First-principles data

With DFT-r2SCAN, we obtain for Cs₂CdPdBr₆ (space group Fm3̄m, #225) a maximum local magnetic moment of 0.96 μ_B, a magnetisation μ_0M of 0.00 T, a magnitude of the spin polarisation of the Fermi-level density of states of 0.0 % and an energy change from FM to the most stable non-FM ordering of -107 meV per magnetic atom.
Calculations on (POBr3)(P4O9) (space group R3m) with r²SCAN+D4 yield a volume per atom of 18.5 A^3/atom.
With DFT-r2SCAN, we obtain for Pr₂Tc₃O₉ (space group P3̄c1, #165) a density of 6.67 g cm⁻³.
With r²SCAN+rVV10, we obtain for KCu₄As₂ (space group R3̄m, #166) an E_f of -0.22 eV per atom.
With DFT-r2SCAN, we obtain for ScNiRh₂B (space group Pmma, #51) an E_f of -0.74 eV per atom.
Calculations on Na2Dy2O(PO4)2 (space group I-42m) with DFT-r2SCAN yield a volume per atom of 12.2 A^3/atom.
With r²SCAN+rVV10, we obtain for YSiI (space group P3̄m1, #164) an E_f of -1.17 eV per atom.
With r²SCAN+rVV10, we obtain for WMoOBr₃Cl₄ (space group P1, #1) a density of 3.98 g cm⁻³, a decomposition energy ΔE_d (compound minus competing phases) of 22 meV/atom and an E_coh of 3.84 eV per atom.
Calculations on PtCuAl (space group P4/nmm) with DFT-r2SCAN yield a density of 11.39 g cm⁻³, an E_coh of 4.95 eV per atom and an electronic density of states at the Fermi level N(E_F) of 0.316 per eV per atom.
Calculations on Sr₃MnFeO₇ (space group I4mm, #107) with r²SCAN+U (remark: the magnetic order is undecided) yield a net magnetization of 0.58 μB per atom.
With DFT-PBE, we obtain for Fe₂SeI₄ (space group C2, #5) a density of 3.73 g cm⁻³, a decomposition energy ΔE_d (compound minus competing phases) of 39 meV/atom and an E_coh of 2.70 eV per atom.
With DFT-PBEsol, we obtain for NiAu (space group P4/mmm, #123) a computed bandgap of 0.00 eV.
Calculations on Pb₃BeO₄ (space group P6₃, #173) with DFT-HSE06 yield a volume per atom of 18.3 A^3/atom.
With DFT-HSE06, we obtain for Lu5AgSe8 (space group P-1) a computed smallest direct band-gap energy E_g,dir of 1.70 eV.
Calculations on LiIn (space group Fd-3m) (compare: mixture) with RPBE against the same mixture yield a RPBE reaction energy for formation from the competing phases of 13 meV/atom.
Calculations on Li₅Al₃Mo₂O₁₀ (space group Cmc2₁, #36) with r²SCAN+U yield a computed bandgap of 1.28 eV.